{"formula": "unsaturated bond on a C atom bonded to three Si atoms, close to the interface of SiO₂ on the polar faces of 4H-SiC, model 3", "case": "0.9 Å inside 4H-SiC from interface 2, SiO₂/4H-SiC on the (0001̄) C face", "xc": "HISS", "remark": "one site in one model; the same calculation in HSE06 failed its lab check", "E(0/-1) − E_V in terms of the 4H-SiC valence band edge [eV]": 2.16}